Crystal; Space group; Method; Result
CdV2SBr4; P-3m1, trigonal; r²SCAN+rVV10; calculated minimum direct band gap 1.88 eV
YSc3Rh; Pbcm, orthorhombic; DFT-PBE; formation energy per atom -0.40 eV/atom